| Compound | Symmetry | Functional | Result |
|---|---|---|---|
| AuBaLaSe3 | Cmcm, No. 63 | r²SCAN+rVV10 | elastic constant (C11) 99.5 GPa; elastic constant (C12) 37.8 GPa; elastic constant (C13) 22.0 GPa; elastic constant (C22) 66.4 GPa; elastic constant (C23) 32.0 GPa; elastic constant (C33) 89.2 GPa |
| CoGe2Nd2 | C2/m, No. 12 | DFT-r2SCAN | elastic constant (C44) 57.6 GPa; elastic constant (C55) 41.6 GPa; elastic constant (C66) 56.2 GPa; elastic constant (C15) -13.6 GPa; elastic constant (C25) 3.3 GPa; elastic constant (C35) 5.4 GPa |
| Ag2BaGeS3Te | P1, No. 1 | r²SCAN+rVV10 | elastic constant (C45) 1.4 GPa; elastic constant (C46) -0.3 GPa; elastic constant (C56) -5.5 GPa |
| GeV | P213, No. 198 | DFT-r2SCAN | elastic constant (C11) 286 GPa; elastic constant (C12) 109 GPa; elastic constant (C44) 70.8 GPa |